| Crystal | Symmetry | Method | Remark | Hole effective mass (harmonic mean over directions) [m0] |
|---|---|---|---|---|
| triclinic C7H10NO5P | P-1 | rVV10 | doubtful | 2.843 |